r2SCAN gives AlSc₂Si (Amm2) a vF (rms) of 3.81 10⁵ m/s, an a-axis plasma frequency of 4.62 eV, a plasma frequency along the b axis of 1.83 eV and an unscreened plasma frequency along c of 3.01 eV.